Computed values

r2SCAN meta-GGA predicts that P_Al at the Σ5 (310)[001] STGB of CsCl-type RuAl (one segregated atom for every 0.84 nm² of boundary) (remark: not checked against measurements) has a lowest segregation energy, referenced to a substitutional site in bulk RuAl (negative values favour segregation) of -0.61 eV.